{"formula": "Cl-substituted a-HfO2 that started with 6.7 OH per nm², with 5.0 Cl per nm² replacing OH", "case": "recoil ejection of HfCl from the surface, kick away from the surface along its normal, on HfCl as a whole, 3 Hf-O and 2 Hf-Cl anchoring bonds, Hf 2.36 Å below the topmost atom, 1.19 nm² cell, 0 K", "xc": "HSE06 on r2SCAN geometries", "remark": "not checked against measurements; a learned potential made the glass", "energy to remove a neutral HfCl fragment to infinity without any relaxation [eV]": 18.75}
{"formula": "a Si vacancy near the interface of HfO2/SiO2 on Si0.75Ge0.25(001) strained to Si", "case": "3.1 Å into the Si0.75Ge0.25 from interface 4, the lower (001) face of Si0.75Ge0.25 against SiO2, at a site bonded to 2 Ge + 2 Si", "xc": "HSE06", "remark": "one site in one model; a nearby site is lower; a lower state of another sort isn't counted; not converged with the cell's size; this method missed its lab check", "defect transition level above the valence band of Si0.75Ge0.25 for charge 0 → -1, without lattice relaxation after the transition [eV]": 0.81, "lattice relaxation energy following the vertical 0 → -1 transition [eV]": 0.47, "defect transition level above the valence band of Si0.75Ge0.25 for charge -1 → 0, without lattice relaxation after the transition [eV]": 0.05, "lattice relaxation energy following the vertical -1 → 0 transition [eV]": 0.29, "total mass-weighted displacement, 0/-1 [amu^½ Å]": 11.3}
{"formula": "fluorinated monoclinic HfO2(-111), with 18.3 F per nm²", "case": "reaction Hf* + PEt3(g) → Hf(PEt3)* at a top Hf atom (originally bonded to 6 F; already out on the surface, 6.3 Å from its lattice site), in a rebuilt form of the surface, 1.31 nm² cell", "xc": "ωB97M-V//r2SCAN+rVV10", "remark": "not checked against measurements; the surface has many rebuilt forms, and lower ones may exist; the surface is metastable, as it has a lower form", "ΔE of ligand uptake [eV]": -2.09}
{"formula": "amorphous In-Ga-Zn-O (In:Ga:Zn = 3:1:1)", "case": "Zn atom (bonded to 4 O; 3.11 Å from the defect) at an O vacancy (charge +2; the missing O was bonded to 2 In and 2 Zn; nearest metals In at 2.0 Å, In at 2.2 Å, Zn at 2.6 Å, Zn at 2.9 Å and Zn at 3.1 Å)", "xc": "r2SCAN", "remark": "not checked against measurements; a learned potential made the glass; includes a lasting rearrangement of the glass; without the cell's charged background, about 0.2 eV higher per unit of positive charge; with the core hole its sign may differ", "initial-state chemical shift of the Zn 1s binding energy from its mean in the defect-free film [eV]": 0.30, "initial-state zinc 1s core-electron binding energy minus that of the same atom without the defect [eV]": -0.23}
{"formula": "nickel disilicide", "sg": "Fm-3m", "case": "Ti(i)–V(Ni) complex, in a hole beside the vacant site", "xc": "r2SCAN", "remark": "not checked against measurements; the real crystal may never be dilute in its defects", "formation energy relative to the Ti_Ni substitution [eV]": -0.18, "ΔE_f relative to the most stable Ti site (Ni-rich limit set by E_f = 0 for a native defect) [eV]": 1.52, "ΔE_f relative to the most stable Ti site (Si-rich limit set by E_f = 0 for a native defect) [eV]": 0.00, "ΔE_f relative to the most stable Ti site (midpoint chemical potentials) [eV]": 0.49}
{"formula": "polar orthorhombic (Pca21) ZrO2 with La on 6.25% of the cation sites and Mo on 3.12% of the cation sites", "case": "stress-free, one quasi-random Zr29La2MoO64 cell, lowest unconstrained path found for polarization reversal in 32 formula units", "xc": "HSE06 on r2SCAN+rVV10 geometries", "remark": "not checked against measurements", "ΔE_sw (switching barrier) [meV per formula unit]": 6.7}
{"formula": "the second transition state in the aqueous oxidation of the Ge-Si bond of GeH2(OH)-SiH3 (a cluster model of SiGe) by H2SO5", "case": "3 further explicit waters, etchant at 1 mol/L, its parts already together, multistep oxidation; at this point: Ge-O forms, Ge-Si breaks, O-O breaks and H transfer", "xc": "B3LYP-D4/C-PCM", "Ge–Si distance to the leaving group [Å]": 2.522, "magnitude of the imaginary frequency ν‡ [cm^-1]": 243, "length of the forming Ge–O bond [Å]": 2.575, "bond angle between the attacking and departing groups [degrees]": 42}
{"formula": "gallium arsenide", "case": "B(Ga)–Ga(As) complex, charge -1, spin 1/2, about Cs symmetry, nucleus: As with 4 Ga at 2.45 to 2.46 Å, 4.1 Å from the atom with the most spin, mean of 2 alike", "xc": "DD-PBE0 on HSE06 geometries", "remark": "the isotropic part lacks core polarization", "Fermi contact hyperfine constant of ⁷⁵As [MHz]": 12.9, "b(⁷⁵As) (anisotropic hf term, A∥ = a + 2b) [MHz]": 6.95}
{"formula": "quartz-type germanium dioxide", "case": "F(O)–Hf(Ge) complex, charge 0, spin 1/2, about C1 symmetry, nucleus: F with 1 Hf at 1.97 Å, part of the defect, 2.41 Å from the atom with the most spin", "xc": "r2SCAN on HSE06 geometries", "remark": "this charge is never the stable one", "∫(ρ↑ − ρ↓) dV over the atom's Voronoi cell [electrons]": 0.109}
{"formula": "FE Hf0.5Zr0.5O2(111) (Pca2_1) between (111)-oriented iridium plates with no voltage across them", "case": "6 cation planes thick, ordered alloy, fcc Ir strained to fit the film, abrupt single-domain model, polarization counted from cubic fluorite, with 1/2 O added for each outermost cation at its top interface, at the bottom electrode", "xc": "PBEsol with a finer k-mesh on r2SCAN+rVV10 geometries", "remark": "the same calculation in r2SCAN+rVV10 missed its lab check; includes any change in the interface's bonding", "n-type Schottky barrier for P away from the electrode relative to P toward it [eV]": -0.10}
{"formula": "Mg-doped t-ZrO2 (P42/nmc) with 3.12% cation substitution, 1.56% charge-compensating and 3.12% uncompensated O vacancies per O site", "case": "stress-free, Zr31MgO61 SQS supercell, one configuration", "xc": "r2SCAN+rVV10", "mass density [g/cc]": 5.963, "effective polar-mode frequency [cm^-1]": 211}
{"formula": "the reaction SiH3N(CH3)2* → N(CH3)2* + SiH3* on Co/Si-terminated CoSi(100) precovered with 1.9 (Cp) per nm²", "case": "1.56 nm² cell", "xc": "rev-vdW-DF2", "remark": "this method missed its lab check on clean surfaces' barriers; the clean surface's cell may differ in width", "transition-state destabilization relative to the clean surface, both energies referenced to the gas (positive = less stable) [eV]": 0.27}